When bismuth replacing phosphorus (Bi<sub>P</sub>) in ordered In<sub>0.5</sub>Al<sub>0.5</sub>P in P-4m2 is calculated with DFT (r2SCAN), the Q<sub>Bader</sub>(Bi), q = +1 is -0.91 e and the Q<sub>Bader</sub>(Bi), q = 0 is -1.15 e.

When Bi on As's site in Al2SbAs in P-4m2 (an ordered alloy) is calculated with r2SCAN+rVV10, the Q<sub>Bader</sub>(Bi), q = 0 is -1.71 e.